Simulation summary

Rb2SnBr3Cl3 in Fmm2
functional: HSEsol
remark: doubtful: it includes the strain energy of another functional's geometry
enthalpy of mixing ΔH_mix from the Fm-3m end members Rb2SnCl6 and Rb2SnBr6: 4.578 meV/atom